DFT results

Calculations on an O atom (bonded to 1 Ga and 3 Zn at 1.82 to 2.09 Å) in low-density a-InGaZnO4 (ρ = 5.24 g/cm³) (defect-free, melt-quenched sample 4) with r2SCAN with semicore states (remark: such values missed their lab check; a learned potential made the glass) yield a ¹⁷O quadrupolar coupling constant C_Q of -2.92 MHz.